{"formula": "amorphous multicomponent oxide with In, Ga and Zn cations in a mole ratio of 2:1:1", "case": "O atom (bonded to 3 In and 1 Ga; 3.40 Å from the defect) at an O vacancy holding one H (charge +1; as H on metal; the missing O was bonded to 3 In and 1 Zn; nearest metals In at 1.9 Å, In at 2.2 Å, In at 2.3 Å, Ga at 3.5 Å and Zn at 3.5 Å)", "xc": "r2SCAN", "remark": "not checked against measurements; a learned potential made the glass; includes a lasting rearrangement of the glass; without the cell's charged background, about 0.2 eV higher per unit of positive charge; with the core hole its sign may differ", "initial-state O 1s core-level binding energy shift relative to the O average in the defect-free film [eV]": 0.32, "O 1s binding energy shift in the initial-state approximation, relative to the same atom without the defect [eV]": 0.11}
{"formula": "low-density a-InGaZnO4 (ρ = 4.75 g/cm³)", "case": "O atom (neighbours Ga at 1.87 Å (which has 5 O), Ga at 1.87 Å (4 O), Ga at 1.96 Å (5 O)), defect-free, quenched sample 7", "xc": "r2SCAN", "remark": "not checked against measurements; a learned potential made the glass", "initial-state O 1s core-level binding energy shift relative to the O average in the defect-free film [eV]": 0.35}
{"formula": "am-Ga2O3", "case": "O atom (bonded to 3 Ga; 3.62 Å from the defect) at interstitial H (charge -1; as a hydroxyl; nearest metals Ga at 2.4 Å, Ga at 2.4 Å, Ga at 2.8 Å, Ga at 3.0 Å and Ga at 3.3 Å)", "xc": "r2SCAN", "remark": "not checked against measurements; a learned potential made the glass; metals trap two of the electrons, and in HSE06 such forms are almost never as stable as charge +1; includes a lasting rearrangement of the glass; without the cell's charged background, about 0.2 eV higher per unit of positive charge; with the core hole its sign may differ", "initial-state O 1s core-level binding energy shift relative to the O average in the defect-free film [eV]": 0.21, "O 1s binding energy shift in the initial-state approximation, relative to the same atom without the defect [eV]": 0.18}
{"formula": "amorphous In-Ga-Zn oxide (In:Ga:Zn = 2:2:1)", "case": "O atom (neighbours Ga at 1.87 Å (which has 4 O), Ga at 1.87 Å (5 O), Ga at 1.90 Å (5 O)), defect-free, quenched sample 2", "xc": "r2SCAN", "remark": "not checked against measurements; a learned potential made the glass", "initial-state O 1s core-level binding energy shift relative to the O average in the defect-free film [eV]": 0.60}
{"formula": "a-In-Zn-O (cation ratio In:Zn = 1:3)", "case": "O atom (bonded to 4 Zn; 3.25 Å from the defect) at interstitial H (charge -1; as a hydroxyl; nearest metals Zn at 2.2 Å, Zn at 2.4 Å, Zn at 2.4 Å, Zn at 2.4 Å and Zn at 2.4 Å)", "xc": "r2SCAN", "remark": "not checked against measurements; a learned potential made the glass; it may ionize in a larger cell; metals trap two of the electrons, and in HSE06 such forms are almost never as stable as charge +1; without the cell's charged background, about 0.2 eV higher per unit of positive charge; with the core hole its sign may differ", "initial-state O 1s core-level binding energy shift relative to the O average in the defect-free film [eV]": 0.42, "O 1s binding energy shift in the initial-state approximation, relative to the same atom without the defect [eV]": 0.19}
{"formula": "amorphous multicomponent oxide with In, Ga and Zn cations in a mole ratio of 3:1:2", "case": "O atom (bonded to 1 In, 1 Ga and 1 Zn; 2.98 Å from the defect) at an O vacancy (charge 0; the missing O was bonded to 2 In and 1 Ga; nearest metals Ga at 1.5 Å, In at 1.8 Å, In at 2.5 Å, Ga at 3.4 Å and Zn at 3.5 Å)", "xc": "r2SCAN", "remark": "not checked against measurements; a learned potential made the glass; with the core hole its sign may differ", "initial-state O 1s core-level binding energy shift relative to the O average in the defect-free film [eV]": 0.07, "O 1s binding energy shift in the initial-state approximation, relative to the same atom without the defect [eV]": -0.16}
{"formula": "amorphous multicomponent oxide with In, Ga and Zn cations in a mole ratio of 1:4:1", "case": "O atom (bonded to 1 In and 2 Ga; 2.34 Å from the defect) at interstitial H (charge -1; as a hydroxyl; nearest metals Ga at 2.4 Å, Ga at 2.5 Å, Ga at 2.9 Å, In at 3.1 Å and Ga at 3.3 Å)", "xc": "r2SCAN", "remark": "not checked against measurements; a learned potential made the glass; metals trap two of the electrons, and in HSE06 such forms are almost never as stable as charge +1; without the cell's charged background, about 0.2 eV higher per unit of positive charge; with the core hole its sign may differ", "initial-state O 1s core-level binding energy shift relative to the O average in the defect-free film [eV]": -0.03, "O 1s binding energy shift in the initial-state approximation, relative to the same atom without the defect [eV]": 0.10}
{"formula": "amorphous multicomponent oxide with In, Ga and Zn cations in a mole ratio of 3:1:1", "case": "O atom (bonded to 3 In and 1 Zn; 3.04 Å from the defect) at an O vacancy (charge 0; the missing O was bonded to 2 In and 1 Zn; nearest metals In at 1.7 Å, Zn at 1.8 Å, In at 1.9 Å, In at 3.3 Å and Zn at 3.3 Å)", "xc": "r2SCAN", "remark": "not checked against measurements; a learned potential made the glass; it may ionize in a larger cell; includes a lasting rearrangement of the glass; with the core hole its sign may differ", "initial-state O 1s core-level binding energy shift relative to the O average in the defect-free film [eV]": 0.31, "O 1s binding energy shift in the initial-state approximation, relative to the same atom without the defect [eV]": 0.18}
{"formula": "amorphous multicomponent oxide with In, Ga and Zn cations in a mole ratio of 4:2:3", "case": "O atom (bonded to 2 In and 2 Zn; 3.02 Å from the defect) at an O vacancy (charge +2; the missing O was bonded to 1 In, 1 Ga and 1 Zn; nearest metals Zn at 2.1 Å, Ga at 2.4 Å, In at 2.5 Å, In at 3.0 Å and Zn at 3.0 Å)", "xc": "r2SCAN", "remark": "not checked against measurements; a learned potential made the glass; without the cell's charged background, about 0.2 eV higher per unit of positive charge; with the core hole its sign may differ", "initial-state O 1s core-level binding energy shift relative to the O average in the defect-free film [eV]": -0.45, "O 1s binding energy shift in the initial-state approximation, relative to the same atom without the defect [eV]": 0.11}
{"formula": "amorphous multicomponent oxide with In, Ga and Zn cations in a mole ratio of 1:1:4", "case": "O atom (bonded to 1 In and 3 Zn; 3.93 Å from the defect) at an O vacancy holding two H (charge 0; as two H on metals; the missing O was bonded to 2 Ga and 1 Zn; nearest metals Zn at 1.9 Å, Ga at 1.9 Å, Ga at 2.1 Å, Ga at 3.0 Å and Ga at 3.1 Å)", "xc": "r2SCAN", "remark": "not checked against measurements; a learned potential made the glass; includes a lasting rearrangement of the glass; with the core hole its sign may differ", "initial-state O 1s core-level binding energy shift relative to the O average in the defect-free film [eV]": -0.04, "O 1s binding energy shift in the initial-state approximation, relative to the same atom without the defect [eV]": 0.08}
{"formula": "amorphous multicomponent oxide with In, Ga and Zn cations in a mole ratio of 1:1:2", "case": "O atom (bonded to 1 Ga and 2 Zn; 3.51 Å from the defect) at interstitial H (charge -1; as a hydroxyl; nearest metals Ga at 2.4 Å, In at 2.6 Å, Zn at 2.9 Å, Ga at 3.1 Å and Ga at 3.3 Å)", "xc": "r2SCAN", "remark": "not checked against measurements; a learned potential made the glass; metals trap two of the electrons, and in HSE06 such forms are almost never as stable as charge +1; includes a lasting rearrangement of the glass; without the cell's charged background, about 0.2 eV higher per unit of positive charge; with the core hole its sign may differ", "initial-state O 1s core-level binding energy shift relative to the O average in the defect-free film [eV]": 0.16, "O 1s binding energy shift in the initial-state approximation, relative to the same atom without the defect [eV]": 0.24}
{"formula": "a-In-Zn-O (cation ratio In:Zn = 1:5)", "case": "O atom (bonded to 4 Zn; 3.97 Å from the defect) at an O vacancy (charge 0; the missing O was bonded to 4 Zn; nearest metals Zn at 1.7 Å, Zn at 1.9 Å, Zn at 2.1 Å, Zn at 2.8 Å and Zn at 2.9 Å)", "xc": "r2SCAN", "remark": "not checked against measurements; a learned potential made the glass; it may ionize in a larger cell; with the core hole its sign may differ", "initial-state O 1s core-level binding energy shift relative to the O average in the defect-free film [eV]": -0.32, "O 1s binding energy shift in the initial-state approximation, relative to the same atom without the defect [eV]": 0.03}
{"formula": "a-In-Ga-O (cation ratio In:Ga = 1:5)", "case": "O atom (bonded to 3 Ga; 3.00 Å from the defect) at interstitial H (charge -1; as a hydroxyl; nearest metals Ga at 2.6 Å, Ga at 2.6 Å, Ga at 2.7 Å, Ga at 2.8 Å and Ga at 2.8 Å)", "xc": "r2SCAN", "remark": "not checked against measurements; a learned potential made the glass; metals trap two of the electrons, and in HSE06 such forms are almost never as stable as charge +1; includes a lasting rearrangement of the glass; without the cell's charged background, about 0.2 eV higher per unit of positive charge; with the core hole its sign may differ", "initial-state O 1s core-level binding energy shift relative to the O average in the defect-free film [eV]": 0.42, "O 1s binding energy shift in the initial-state approximation, relative to the same atom without the defect [eV]": -0.34}
{"formula": "amorphous Ga-Zn oxide (Ga:Zn = 5:1)", "case": "O atom (bonded to 2 Ga and 1 Zn; 3.20 Å from the defect) at interstitial H (charge -1; as a hydroxyl; nearest metals Ga at 2.5 Å, Ga at 2.6 Å, Ga at 2.6 Å, Ga at 2.7 Å and Ga at 2.8 Å)", "xc": "r2SCAN", "remark": "not checked against measurements; a learned potential made the glass; metals trap two of the electrons, and in HSE06 such forms are almost never as stable as charge +1; without the cell's charged background, about 0.2 eV higher per unit of positive charge; with the core hole its sign may differ", "initial-state O 1s core-level binding energy shift relative to the O average in the defect-free film [eV]": 0.12, "O 1s binding energy shift in the initial-state approximation, relative to the same atom without the defect [eV]": 0.17}
{"formula": "amorphous multicomponent oxide with In, Ga and Zn cations in a mole ratio of 5:1:3", "case": "O atom (bonded to 2 In, 1 Ga and 1 Zn; 2.74 Å from the defect) at interstitial H (charge -1; as H on metal; nearest metals Zn at 1.7 Å, In at 1.8 Å, Zn at 2.6 Å, Zn at 3.1 Å and Ga at 3.2 Å)", "xc": "r2SCAN", "remark": "not checked against measurements; a learned potential made the glass; usually not the lowest form at this charge; without the cell's charged background, about 0.2 eV higher per unit of positive charge; with the core hole its sign may differ", "initial-state O 1s core-level binding energy shift relative to the O average in the defect-free film [eV]": 0.41, "O 1s binding energy shift in the initial-state approximation, relative to the same atom without the defect [eV]": -0.10}
{"formula": "amorphous In-Zn oxide (In:Zn = 2:1)", "case": "O atom (bonded to 2 In and 1 Zn; 2.86 Å from the defect) at an O vacancy holding one H (charge +1; as H on metal; the missing O was bonded to 3 In and 1 Zn; nearest metals Zn at 1.8 Å, In at 2.1 Å, In at 2.3 Å, In at 2.6 Å and In at 3.4 Å)", "xc": "r2SCAN", "remark": "not checked against measurements; a learned potential made the glass; without the cell's charged background, about 0.2 eV higher per unit of positive charge; with the core hole its sign may differ", "initial-state O 1s core-level binding energy shift relative to the O average in the defect-free film [eV]": 0.13, "O 1s binding energy shift in the initial-state approximation, relative to the same atom without the defect [eV]": 0.06}